Simulation summary

1. LuBO3 (R-3c), temperature: 300, grain: 20: Boltzmann equation in PET-MAD, on a structure that the potential relaxed and DFT didn't coherence (tunnelling) conductivity normalised to total κ_L at 300 K (BTE, MLIP force constants) 4.00 %, fraction of the scattering of heat-carrying phonons arising from four-phonon (4ph) processes at 300 K in a Boltzmann transport calculation with a machine learning interatomic potential (MLIP) 6.0 %, phonon mean free path at which the normalized cumulative κ_L reaches 0.5 (BTE with an MLFF, T = 300 K) 29.4 nm, κ_lat (a axis, 300 K, MLIP-BTE) 6.85 W/m·K, lattice thermal conductivity κ_b at 300 K from BTE calculations with an ML potential 6.85 W/m·K, κ_L,c(300 K) from MLIP + phonon BTE 7.91 W/m·K